Simulation summary

SiGe₃N₄O₂ in P1, biaxially strained by +3% in the (001) plane
functional: GGA-PBEsol
remark: doubtful: two programs disagree under PBEsol
energy relative to the unstrained structure: 16.20 meV per atom

3R-YCuO₂, biaxially strained by +2.4% in the (101̄0) plane
functional: r²SCAN
energy relative to the unstrained structure: 13.45 meV per atom
mean in-plane stress (negative in compression): 5.875 GPa

Sc3GaAl2N6 in Cm, +1.6% uniaxial strain along [001]
functional: PET-MAD-S 1.6+D3(BJ) (machine-learned potential)
energy relative to the unstrained structure: 2.464 meV per atom
uniaxial normal stress (compression negative): 4.169 GPa

SnPbSeTe in P4/nmm, biaxially strained by +1.5% in the (001) plane
functional: r²SCAN+rVV10
remark: doubtful
energy relative to the unstrained structure: 5.474 meV per atom

CsPbInCl₆ in P312, biaxially strained by -1.5% in the (0001) plane
functional: MACE-MPA-0 (machine-learned potential)
energy relative to the unstrained structure: 1.478 meV per atom
mean in-plane stress (negative in compression): -0.394 GPa

Cd₂Zn₅Te₇ in R3m, (0001) biaxial strain, ε_∥ = +1%, ε_⊥ = 0
functional: PET-OMAD-S (machine-learned potential)
energy relative to the unstrained structure: 1.949 meV per atom
mean in-plane stress (negative in compression): 1.015 GPa

CePt2Zn3 in P6/mmm, -3% biaxial strain in the (0001) plane, other dimensions held
functional: MACE-MPA-0 (machine-learned potential)
energy relative to the unstrained structure: 26.26 meV per atom
mean in-plane stress (negative in compression): -8.697 GPa

calcium ferrite-type CaAl₂O₄, (001) biaxial strain, ε_∥ = +3%, ε_⊥ = 0
functional: r²SCAN
remark: doubtful
energy relative to the unstrained structure: 23.05 meV per atom

Mn2FeAl3 in P4/mmm, -2% biaxial strain in the (001) plane
functional: PET-OMat-S (machine-learned potential)
energy relative to the unstrained structure: 1.302 meV per atom
mean in-plane stress (negative in compression): -0.333 GPa

PtAu₅ in P6̄2m, uniaxial [11̄00] strain of -3%, laterally clamped
functional: PET-MAD-S 1.6 (machine-learned potential)
energy relative to the unstrained structure: 9.371 meV per atom
uniaxial normal stress (compression negative): -6.127 GPa

PdSe2 in Pa-3, +5.4% shear strain between [110] and [001]
functional: GGA-PBEsol
energy relative to the unstrained structure: 3.433 meV per atom
τ: 1.253 GPa

Na2AgTl3S6 in C2/m, +1.5% biaxial strain in the (001) plane
functional: PET-MAD-S 1.6 (machine-learned potential)
energy relative to the unstrained structure: 3.167 meV per atom
mean in-plane stress (negative in compression): 1.510 GPa